formula & case & functional & remark & result \\
\hline
(110) face of silicon in which every outermost atom carries one hydrogen atom & Ge2H6 adsorbed, 1.25 nm² cell, gas at 10 Pa & transition-state theory on rev-vdW-DF2//r²SCAN+rVV10 & not checked against measurements & log10 of the fractional coverage of physisorbed or chemisorbed intact molecules in equilibrium with the gas at 250 °C, not counting reactions -9.7 \\
bare (111) face of copper & HfCl4 adsorbed on a full inhibitor layer of pinacolborane (bound by HBpin → BC6H12O2* + ½ H2; 2.7 per nm²), less one molecule per cell,, 1.48 nm² cell, gas at 10 Pa & transition-state theory on r²SCAN+rVV10 & not checked against measurements; the inhibitors move aside, over an unknown barrier; with estimated vibrations & log10 of the fractional coverage of physisorbed or chemisorbed intact molecules in equilibrium with the gas at 250 °C, not counting reactions 0.0 \\
(101) surface of α-cristobalite SiO2 with 4.9 Si–H bonds per nm² & bis(cyclopentadienyl)ruthenium adsorbed, 1.63 nm² cell, gas at 10 Pa & transition-state theory on r²SCAN+rVV10 & not checked against measurements & log10 of the fractional coverage of physisorbed or chemisorbed intact molecules in equilibrium with the gas at 250 °C, not counting reactions -8.6 \\
W(110) surface covered by half a monolayer of oxygen on triply coordinated sites in a (2×1) pattern & HfCl4 adsorbed on a full inhibitor layer of aniline (bound by aniline → C6H6N* + ½ H2; 3.5 per nm²), less one molecule per cell,, 1.70 nm² cell, gas at 10 Pa & transition-state theory on rev-vdW-DF2//r²SCAN+rVV10 & not checked against measurements; the inhibitors move aside, over an unknown barrier; with estimated vibrations & log10 of the fractional coverage of physisorbed or chemisorbed intact molecules in equilibrium with the gas at 250 °C, not counting reactions -8.3 \\
θ-TaN(0001) bearing a full NH overlayer in the N sites of the following layer & (dimethylamino)trimethylsilane adsorbed, 0.89 nm² cell, gas at 10 Pa & transition-state theory on r²SCAN+rVV10 & not checked against measurements; a structure isn't fully relaxed & log10 of the fractional coverage of physisorbed or chemisorbed intact molecules in equilibrium with the gas at 250 °C, not counting reactions -7.6 \\
Ru(C6H6)(chd)-exposed amorphous HfO2 (6.7 OH·nm⁻²) carrying O-Ru(C6H6)(chd·H)* from reaction with O-H* & H2 adsorbed, 1.19 nm² cell, gas at 10 Pa & transition-state theory on ωB97M-V//r²SCAN+rVV10 & not checked against measurements; one patch of a glass that a learned potential made & log10 of the fractional coverage of physisorbed or chemisorbed intact molecules in equilibrium with the gas at 250 °C, not counting reactions -7.1 \\
clean (100) surface of TiN & Si2Cl6 adsorbed on a full inhibitor layer of aniline (bound by aniline → C6H6N* + ½ H2; 4.5 per nm²), 1.78 nm² cell, gas at 10 Pa & transition-state theory on r²SCAN+rVV10 & not checked against measurements; its electronic state is in doubt; with estimated vibrations & log10 of the fractional coverage of physisorbed or chemisorbed intact molecules in equilibrium with the gas at 400 °C, not counting reactions -10.9 \\
amorphous MoO3 with 4.1 OH per nm² (a model of molybdenum's native oxide), carrying the product of Ru(PhEt)(Et-chd) → Ru(PhEt)* + Et-chd & H2 adsorbed, 1.46 nm² cell, gas at 10 Pa & transition-state theory on rev-vdW-DF2//r²SCAN+rVV10 & not checked against measurements; a structure isn't fully relaxed; includes a rearrangement of the surface; its electronic state is in doubt; one patch of a glass that a learned potential made; the precursor's own reaction is doubtful & log10 of the fractional coverage of physisorbed or chemisorbed intact molecules in equilibrium with the gas at 250 °C, not counting reactions -11.1 \\
bare (0001) face of ruthenium & RuO4 adsorbed on a full inhibitor layer of 1-hexyne (bound by BuCCH → C6H9* + ½ H2; 6.3 per nm²), 1.57 nm² cell, gas at 10 Pa & transition-state theory on rev-vdW-DF2//r²SCAN+rVV10 & not checked against measurements; the adsorbed precursor is ionized, so this holds only at about one per cell; with estimated vibrations & log10 of the fractional coverage of physisorbed or chemisorbed intact molecules in equilibrium with the gas at 250 °C, not counting reactions -5.5 \\
amorphous Si3N4 film surface with NH2 and NH site densities of 4.3 and 4.3 nm⁻², respectively & tetrakis(dimethylamido)hafnium adsorbed on a full inhibitor layer of (3-aminopropyl)triethoxysilane (bound by APTES → SiC9H22NO3* + H*; 1.7 per nm²), 1.16 nm² cell, gas at 10 Pa & transition-state theory on HSE06-D3(BJ)//r²SCAN+rVV10 & not checked against measurements; one patch of a glass that a learned potential made; the reference layer relaxed to a lower form; the slab has a lower form; with estimated vibrations & log10 of the fractional coverage of physisorbed or chemisorbed intact molecules in equilibrium with the gas at 250 °C, not counting reactions -13.0 \\
amorphous Al2O3 with 7.2 OH per 100 Å² of surface & trimethylindium adsorbed on a full inhibitor layer of aniline (bound by aniline + OH* → C6H6N* + H2O; 4.5 per nm²), less one molecule per cell,, 1.11 nm² cell, gas at 10 Pa & transition-state theory on optB88-vdW//r²SCAN+rVV10 & not checked against measurements; one patch of a glass that a learned potential made; the slab has a lower form; with estimated vibrations & log10 of the fractional coverage of physisorbed or chemisorbed intact molecules in equilibrium with the gas at 250 °C, not counting reactions -4.9 \\
disordered RuO2 layer on Ru(0001), with 3.8 OH per nm² (a model of ruthenium's native oxide) & tricarbonyl(trimethylenemethane)ruthenium adsorbed on a full inhibitor layer of pyridine (bound by pyridine → pyridine*; 1.9 per nm²), 1.57 nm² cell, gas at 10 Pa & transition-state theory on rev-vdW-DF2//r²SCAN+rVV10 & not checked against measurements; its electronic state is in doubt; one patch of a glass that a learned potential made; the reference layer relaxed to a lower form; with estimated vibrations & log10 of the fractional coverage of physisorbed or chemisorbed intact molecules in equilibrium with the gas at 250 °C, not counting reactions -5.7 \\